Computed values

RPBE ΔSCF on r²SCAN+rVV10 geometries run on bare (001) surface of C54-TiSi2, surface Ti atom (bonded to 8 Si, and to Si of the adsorbate; level with the adsorbate-free surface's top heavy atom; one of 2 alike) beside reacted SiCl2 (split into Si (on Si and Ti) and 2 × Cl (on Ti)), adsorbed at a surface density of 0.64 × 10¹⁴ per cm² (remark: its lab check passed, but had no case like this; the thin slab distorts; the surface is metastable, as it has a lower form; other products may be lower) finished: EB(Ti 2p3/2) − EB(substrate Ti 2p3/2) = 0.50 eV
r²SCAN ΔSCF run on sinoite (disilicon dinitride oxide), B_Si-C_N associate, charge 0, atom: Si with 1 O at 1.62 Å, 2 N at 1.71 to 1.72 Å and 1 C at 1.87 Å, 1.9 Å from the defect (remark: such values missed their lab check; the frozen core may make Si's shifts 10 to 20% too large) finished: Si 2p binding energy shift with respect to the pristine bulk = -0.28 eV, Si 2p BE shift due to initial-state effects, relative to the perfect lattice = -0.06 eV, core-hole screening component of the silicon 2p XPS chemical shift vs. the defect-free crystal = -0.22 eV
r2SCAN meta-GGA run on a-In-Ga-O (cation ratio In:Ga = 1:1), In atom (with a share of the trapped electrons; neighbours O at 2.08, 2.11 and 2.27 Å; nearest metal Ga at 2.65 Å; 1.47 Å from the defect) at an O vacancy with one H 3.3 Å away (charge -1; as H on metal; the missing O was bonded to 1 In and 2 Ga; the metals nearest to the vacant site are In at 1.5 Å, Ga at 1.7 Å, Ga at 2.7 Å, Ga at 3.5 Å and In at 3.7 Å) (remark: not checked against measurements; a learned potential made the glass; metals trap two of the electrons, and in HSE06 such forms are almost never as stable as charge +1; without the cell's charged background, about 0.2 eV higher per unit of positive charge; with the core hole its sign may differ) finished: In 1s binding energy shift in the initial-state approximation, relative to the In mean in the pristine film = 0.17 eV, defect-induced initial-state shift in the In 1s binding energy of the same atom = 0.40 eV
r²SCAN+rVV10 run on 4H-SiC(0001), with one H on each top Si atom, etch step (*C)3Si• + ClF3(g) → (*C)3SiF + ClF2(g) (the dangling bond taking F from ClF3), 0.98 nm² cell (remark: a structure isn't fully relaxed; on the hexagonally stacked one of this polytype's two terraces) finished: position of the slab's highest occupied electronic level after the step and loss of any gaseous product (vacuum level set to zero) = -6.31 eV, vacuum-referenced energy of the slab's lowest unoccupied state after reaction and desorption of any volatile product = -3.49 eV, Δμ⊥ per cell (outward positive, post-step minus pre-step surface, any gas product gone) = -0.10 e Å
HSE06 on r²SCAN geometries run on amorphous In-Ga-Zn-O (In:Ga:Zn = 2:3:1), O atom (bonded to 1 In, 1 Ga and 1 Zn; to 1 In, 1 Ga and 2 Zn without the defect; 3.25 Å from the defect) at an O vacancy with one H 4.2 Å away (charge -1; as H on metal; the missing O was bonded to 2 In and 2 Ga; the metals nearest to the vacant site are In at 1.6 Å, Zn at 1.8 Å, Ga at 1.9 Å, Ga at 3.1 Å and Ga at 3.6 Å) (remark: such values missed their lab check; a learned potential made the glass; it may ionize in a larger cell; metals trap two of the electrons, and in HSE06 such forms are almost never as stable as charge +1) finished: C_Q(¹⁷O) = 5.86 MHz
r2SCAN meta-GGA run on TiSi [Pnma], (100) surface, FeB-type structure, axes b < c < a, 19.5 Å slab, with a stepped cut in a cell of 4.99 × 7.26 Å, on one of the slab's two faces, for the Si atom 1.07 Å below the outermost atom (remark: r2SCAN probably overstates the clean faces' magnetism) finished: net Bader charge = -1.13 e, minimum Si-Si distance = 2.384 angstrom, local magnetic moment = 0.01 μ_B
LAK on r²SCAN geometries run on amorphous In-Ga-Zn-O (In:Ga:Zn = 5:1:3), O atom (bonded to 1 In and 2 Zn; to 2 In and 2 Zn without the defect; 2.46 Å from the defect) at an O vacancy with one H 2.4 Å away (charge -1; as H on metal; the missing O was bonded to 2 In, 1 Ga and 1 Zn; the metals nearest to the vacant site are In at 1.5 Å, In at 1.8 Å, Zn at 2.6 Å, Ga at 2.9 Å and Zn at 3.7 Å) (remark: such values missed their lab check; a learned potential made the glass; it may ionize in a larger cell; metals trap two of the electrons, and in HSE06 such forms are almost never as stable as charge +1) finished: C_Q(¹⁷O) = 3.14 MHz
HSE06 ΔSCF on r²SCAN+rVV10 geometries run on hydroxylated m-HfO2(-111) surface with terminal OH, bridging OH and H2O coverages of 2.3, 2.3 and 2.3 nm⁻², N atom (bonded to 2 C and Hf, and to Hf of the surface) of intact adsorbed Hf(NMe2)4, adsorbed at a surface density of 0.76 × 10¹⁴ per cm² (remark: its lab check passed, but had no case like this; at best metastable, as a reacted form is lower; a bond of the surface opens) finished: EB(N 1s) (adsorbate-free surface E_vac = 0, calibrated to one experimental line) = 403.04 eV
BEEF-vdW on rescaled rev-vdW-DF2 geometries run on Mg in place of one Si atom in the top plane of the Ni/Si-terminated NiSi(010) surface, axes b < a < c (remark: the same calculation in rev-vdW-DF2 missed its lab check on pure metals) finished: E_sub (Mg replacing Si, solid Mg and Si as references) = -0.37 eV, segregation energy E_seg with respect to the same type of site at a depth of 5.0 Å (negative if this site is favoured) = -1.10 eV
RPBE//rev-vdW-DF2 run on reaction HfH(cyclo[CCHCHCHCH])Cp(NH)Cl* → HfH(cyclo[CCHCHCHCH])Cp(NH)* + Cl* on Hf/N-terminated HfN(100) finished: reaction barrier measured from the adsorbed reactant = 0.13 eV
HSE06 on r²SCAN geometries run on amorphous In-Ga-Zn-O (In:Ga:Zn = 5:1:6), Ga atom (bonded to 5 O at 1.82 to 2.16 Å), defect-free quenched configuration #6 (remark: such values missed their lab check; a learned potential made the glass) finished: ⁷¹Ga quadrupolar coupling constant C_Q = 17.5 MHz
r2SCAN meta-GGA run on zinc blende indium(III) phosphide [F-43m], Si_In-Va_P associate, charge 0, atom: In with 3 P at 2.61 to 2.68 Å and 1 In at 3.04 Å, 2.0 Å from the defect (remark: the vacancy's electrons may be shared out unevenly) finished: ground-state q_Bader(In) = 0.60 e, defect-induced change in the Bader charge on indium = -0.22 e
LDA on r²SCAN+rVV10 geometries run on Pt(111)/w-Al0.67Sc0.33N(0001)/Pt(111) capacitor in short circuit, 8 cation planes thick, ordered alloy with zigzag chains of the rarer cation, fcc Pt strained to fit the film, abrupt single-domain model, polarized from bottom to top, with one added N atom in the layer of cation plane 4 from the bottom, one per 55 Å², neutral cell (remark: not checked against measurements) finished: energy to add one N relative to N2 at 0 K, uncorrected = 2.46 eV
ωB97M-V/SMD//B3LYP-D4 run on the aqueous cleavage of the Si-N bond of Si(NH2)2-NH in the ring Si(NH2)2NH(SiH2NH)3 (a cluster model of silicon nitride) by OH⁻, 3 further explicit waters, etchant at 1 mol/L, an alternative to the lowest path found, associative path (remark: this method missed its lab check; ωB97M-V's Si-N barriers are far below those from measured etch rates) finished: ΔG‡(25 °C, largest rise from reactants or any earlier minimum) = 75.1 kJ/mol
GGA-PBEsol run on OH-terminated amorphous SiO2 (4.1 OH nm⁻²), band of the bend of OH bonded to Si (mixed with the motion of the slab's own bonds; the lower in wavenumber of 2 such; one mode per cell) at the reacting site before the step O-H* + SiCl4 → O-SiCl3* + HCl, in-plane cell area of 1.5 nm² (remark: not checked against measurements; one small patch, and a learned potential made the glass; less sure, as it couples to atoms that were held; rough, from few k-points) finished: absolute IR intensity A per cell (E ∥ surface, both directions summed) = 380 km/mol
DD-PBE0 run on interstitial oxygen in amorphous In2O3, at the position where it settles into a peroxide moiety at charge 0, one O threefold coordinated by In at 2.17, 2.46 and 2.46 Å, the other twofold at 2.12 and 2.22 Å (remark: a learned potential made the glass; not checked against measurements, and a related check on crystals missed; one site in one model; may include the glass's own relaxation; includes a lasting rearrangement of the glass) finished: (2-/0) charge transition level below the CBM = 0.99 eV, (2-/0) charge transition level above the VBM = 1.67 eV
rev-vdW-DF2 run on Mg in place of one Ta atom 0.6 Å below the N-terminated ε-TaN(10-11) surface finished: Mg height above the topmost atoms of the clean surface = -0.46 angstrom, shift of Mg from its lattice site = 0.15 angstrom, shortest Mg–N distance = 2.06 angstrom, shortest Mg–Ta distance = 2.84 angstrom, AIM atomic charge q_Mg = 1.59 e, maximum host-atom displacement = 0.11 angstrom
r2SCAN meta-GGA run on amorphous In-Ga-Zn-O (In:Ga:Zn = 2:1:1), O atom (bonded to 4 In at 2.06 to 2.23 Å), defect-free quenched configuration #8 (remark: such values missed their lab check; a learned potential made the glass) finished: C_Q(¹⁷O) = 2.18 MHz, EFG asymmetry parameter η = 0.78
r²SCAN ΔSCF on HSE06 geometries run on Si(001) with an overlayer of Si3N4, N atom (bonded to 1 H at 1.02 Å and 2 Si at 1.72 to 1.74 Å; bonded to the added H; 0.1 Å into the amorphous Si3N4 from the interface) at interstitial H (charge +1; 0.9 Å into the amorphous Si3N4 from the interface) in a stack (remark: atoms' shifts narrowly missed their lab check; one small model of the interface; a bond of the stack has broken) finished: N 1s BE shift (reference: mean peak position inside the amorphous Si3N4, defect absent) = 0.21 eV
r²SCAN+rVV10 run on Co_2 cluster on the clean m-ZrO2(-111) surface, lowest-energy flat-lying configuration finished: r_min(Co-Co) within the cluster = 2.41 angstrom, distance to the nearest surface O atom = 1.96 angstrom, Q_Bader of the cluster = 0.31 e, Σm_Hirshfeld over the cluster atoms (spin only) = 4.2 μ_B, adhesion energy relative to the free cluster frozen in its supported geometry (positive = bound) = 3.61 eV
PBEsol on HSE06 geometries run on antiferrodistortive STO, Os_Ti, charge -1, spin 1/2, about C4h symmetry, nucleus: Ti with 6 O at 1.90 to 1.99 Å, 3.89 Å from the atom with the most spin, mean of 4 alike (remark: not checked against measurements; some of the distortion may be the host's own) finished: ⁴⁷Ti quadrupolar coupling constant = 3.49 MHz
BEEF-vdW on rev-vdW-DF2 geometries run on adsorbate-free α-Al2O3(0001), ordered monolayer of the phosphonic acid C6H2F5O3P (R-PO(OH)2 → RPO3H* + H*, R = pentafluorophenyl, H* on a surface anion), 1-molecule cell, 2.56 molecules/nm² (remark: not checked against measurements; protons moved, so the layer isn't quite the equation's product; includes a rearrangement of the surface) finished: ΔE_rxn per molecule (vs uncoated surface + gas, negative if favourable) = -4.34 eV
r2SCAN meta-GGA run on amorphous In-Ga-Zn-O (In:Ga:Zn = 4:2:3), In atom (bonded to 5 O; 2.58 Å from the defect) at an O vacancy holding one H (charge -1; as H on metal; the missing O was bonded to 2 In and 1 Ga; nearest metals In at 1.8 Å, In at 1.8 Å, Ga at 2.1 Å, In at 3.1 Å and Ga at 3.2 Å) (remark: such values missed their lab check, which had only other elements; a learned potential made the glass; it may ionize in a larger cell; metals trap two of the electrons, and in HSE06 such forms are almost never as stable as charge +1) finished: C_Q (e²qQ/h) of ¹¹⁵In = 187 MHz, EFG asymmetry parameter η = 0.58
r2SCAN meta-GGA run on Ru [P63/mmc], ordered alloy with W on 1 of 16 Ru sites, neutral Ru15W cell of symmetry P-6m2, in tension along [0001], other stresses relaxed finished: tensile Cauchy stress σ at a strain of 1% = 5.78 GPa, tensile Cauchy stress σ at a strain of 2.5% = 13.9 GPa, tensile Cauchy stress σ at a strain of 5% = 25.8 GPa, tensile Cauchy stress σ at a strain of 7.5% = 35.8 GPa, tensile Cauchy stress σ at a strain of 10% = 43.7 GPa, tensile Cauchy stress σ at a strain of 11.2% = 46.3 GPa
RPBE//rev-vdW-DF2 run on reaction H2* + Cl* → HCl* + H* on Al-terminated RuAl(100) precovered with 5.6 Cl per nm², in-plane cell area 1.07 nm² (remark: an adsorbed state may be short-lived; the search may have missed a lower arrangement of the layer) finished: transition-state energy relative to the separately adsorbed products = 0.57 eV
r2SCAN meta-GGA run on amorphous In-Ga-Zn-O (In:Ga:Zn = 1:3:6), O atom (bonded to 2 In and 2 Zn; 2.72 Å from the defect) (the lower in shift of 2 such) at an O vacancy holding two H (charge 0; as two H on metals; the missing O was bonded to 3 In and 1 Zn; nearest metals Zn at 2.3 Å, In at 2.3 Å, In at 2.4 Å, In at 2.5 Å and In at 3.0 Å) (remark: not checked against measurements; a learned potential made the glass; with the core hole its sign may differ) finished: O 1s binding energy shift in the initial-state approximation, relative to the O mean in the pristine film = -0.38 eV, defect-induced initial-state shift in the O 1s binding energy of the same atom = 0.15 eV
r2SCAN meta-GGA run on zinc blende gallium(III) arsenide, Be_Ga-Va_As associate, charge 0, Cs symmetry, local vibrational mode: the 2nd highest of 3, mainly a stretch of As-Be finished: fraction of the mode's kinetic energy localized on the defect's Be atom = 0.93, normalized kinetic energy distribution (KED) weight in the mode for a neighboring As atom 2.21 Å away from the defect's Be = 0.04, displacement angle θ relative to ⟨111⟩ (defect Be) = 19 deg
RPBE on rescaled r²SCAN geometries run on excess fluorine atom in a-Ru72B28, averaged over cells, 50% occupancy of the most stable site in equilibrium with ideal F2 gas (remark: not checked against measurements; a most stable site has a host atom moved to another place, and a lower one may have been missed; a site's energy may be too low, if the glass itself settled; a learned potential made the glass) finished: base-10 logarithm of the gas pressure in bar at 25 °C = 0.0, base-10 logarithm of the gas pressure in bar at 100 °C = 1.7, base-10 logarithm of the gas pressure in bar at 400 °C = 4.4
HISS run on N vacancy with 2 H atoms added near the interface between Si3N4 and the polar faces of GaN, Si3N4/GaN interface #1 (Ga-polar, (0001)), 1.5 Å on the amorphous Si3N4 side (remark: one site in one model; the defect moves or rebonds away from this site; its rebonding leaves an atom further out short of a bond; not checked against measurements) finished: binding energy against dissociation into 2 free H atoms (positive = bound), with charge 0 conserved = 5.20 eV
HSE06 on r²SCAN geometries run on bulk SnO2 (P42/mnm) in which Te substitutes for 4.17 mol% of the Sn (dopant density 1.1×10²¹ cm⁻³), neutral dopants arranged periodically, fixed undoped r2SCAN cell, without spin-orbit interaction (remark: not checked against measurements; the conduction band edge is ill-defined) finished: ΔE of the lowest split CBM level (doped minus undoped) = -1.336 eV, spectral weight of the lowest level of the split conduction band edge = 44 %, dopant-induced shift of the second-lowest CBM sublevel = 0.680 eV, spectral weight of the second-lowest CBM-derived level = 55 %
LAK on r²SCAN geometries run on amorphous In-Ga-Zn-O (In:Ga:Zn = 2:1:3), O atom (bonded to 1 In, 1 Ga and 1 Zn; 3.72 Å from the defect) at interstitial H (charge -1; as a hydroxyl; nearest metals In at 2.5 Å, In at 2.5 Å, Zn at 2.9 Å, In at 2.9 Å and Zn at 3.0 Å) (remark: such values missed their lab check; a learned potential made the glass; metals trap two of the electrons, and in HSE06 such forms are almost never as stable as charge +1; includes a lasting rearrangement of the glass) finished: C_Q(¹⁷O) = 3.88 MHz
r²SCAN + T-matrix and Boltzmann transport run on wurtzite zinc(II) oxide, Pt_Zn, q = -1, S = 1/2, Pt relaxed off-site, no electron-phonon scattering, defect density 1e20 cm⁻³ (remark: this method missed its lab check on dopants that give free carriers; the defect's scattering is probably a little low; leaves out scattering by the defect's spin or reorientation) finished: 300 K lattice thermal conductivity k⊥c = 18.2 W m-1 K-1, lattice contribution to the thermal conductivity in the c direction at 300 K = 23.4 W m-1 K-1